Task: estimate the MACE-MPA-0 (machine-learned potential) result for Hf$_3$MoC$_4$ (Pm$\bar{3}$m).
Answer: lowest optical phonon at the zone centre (negative if imaginary) 137.1 cm⁻¹

Task: estimate the PET-OMAD-S (machine-learned potential) result for ordered Sn$_{0.75}$Si$_{0.25}$C (P$\bar{4}$3m).
Answer: lowest optical phonon at the zone centre (negative if imaginary) 130.8 cm⁻¹

Q: What does PBE give for tetragonal ZrOS (+1.5% (001) biaxial strain, out-of-plane dimension fixed)?
A: The lowest optical phonon at the zone centre (negative if imaginary) is 152.9 cm⁻¹.

Q: What does PBE give for SnS$_2$ (Fd$\bar{3}$m)?
A: The lowest optical phonon at the zone centre (negative if imaginary) is 58.65 cm⁻¹.